DFT results

- monoclinic HfO2 (P21/c), vacancy of O next to interstitial H, on the O site with 4 Hf neighbours at a mean 2.20 Å, net spin 1 μB at charge 0 and 0 μB at charge -1, in a metastable form at charge 0: r²SCAN (remark: one charge is never the lowest (negative U); such energies were too low in their lab check) vertical electron photoionization energy of the defect in charge state -1 2.07 eV
- anatase TiO2, Cr_{Ti}, total magnetic moment 2 μB for q = +2 and 1 μB for q = +1: r²SCAN (remark: the same atoms are lower as another defect; the spin is unsure; the host also self-traps holes; such energies were too low in their lab check) E_abs for hole photoemission to the valence band from q = +2 (vertical) 1.08 eV